GGA-PBEsol run on ScAlSi [I4/mmm] (remark: without LO-TO splitting) finished: ω_max(Γ) = 368 1/cm
r²SCAN run on rock-salt SrO [Fm-3m], +1.6% biaxial strain in the (001) plane, other dimensions held finished: calculated E_g = 3.7 eV; vs experiment: unstrained SrO (Fm-3m): band gap = 5.7 eV